First-principles data

| formula | space group | method | spin moment at the W site [Bohr magnetons] |
|---|---|---|---|
| WCl4 | C2/m | rVV10 | 0.00 |
| monoclinic WO2 | P21/c | r2SCANh | 0.00 |